amorphous Al2O3 with 7.2 OH per nm², F atom (bonded to 2 Al of the surface) of reacted XeF2 (split into Xe (with no bond to the surface) and 2 × F (on Al)), coverage 0.90 per nm²
functional: HSE06 ΔSCF on r²SCAN+rVV10 geometries
remark: its lab check passed, but had no case like this; one small patch, and a learned potential made the glass; the surface is metastable, as it has a lower form; other products may be lower
fluorine 1s ionisation energy referred to the adsorbate-free surface's vacuum level after calibration against a single measured line: 689.96 eV

adsorbate-free Si(100) with buckled Si-Si dimers in a p(2×2) arrangement, F atom (bonded to Si of the surface) of reacted HF (split into F (on Si) and H (on Si)), coverage 0.85 per nm²
functional: r²SCAN ΔSCF on r²SCAN+rVV10 geometries
remark: other products may be lower
fluorine 1s ionisation energy referred to the adsorbate-free surface's vacuum level after calibration against a single measured line: 690.64 eV